- FeLiF4 (C2, monoclinic): r²SCAN theoretical bandgap 1.98 eV
- Re2VC2 (Cmcm, orthorhombic): r²SCAN theoretical bandgap 0.00 eV